Within MS-B86bl, the (110) surface of Hf5In in P4/mmm (4.4 Å film) is found to have an electron work function of 3.94 eV.
A (110) slab of PtNiZn$_{3}$ in C2/c, No. 15 (8.2 Å film) was studied in DFT (PBEsol), where its electron work function equals 4.56 eV.